Within ωB97M-V/SMD//B3LYP-D4, the first activated complex in the wet etching of the Sn-N bond of SnF3-NHSn(OH)3, a cluster for the oxidised surface of a Sn nitride, by H3PO4 in water (3 further explicit waters, etchant at 1 mol/L, a path on which the metal first binds the new group; at this point: Sn-O forms) is found to have a WBI(Sn–N_leaving) of 0.58, an intrinsic atomic orbital partial charge on the central tin atom of 2.06 e, an IAO atomic charge on the departing N atom of -0.94 e and a Sn-O Wiberg bond order (forming bond) of 0.05.